Calculated properties

Q: What does revTPSS give for Zr3TiRe8 [P3m1] (remark: doubtful: it includes the strain energy of another functional's geometry)?
A: The mixing enthalpy with respect to P63/mmc ZrRe2 and P63/mmc TiRe2 is 3.768 meV per atom.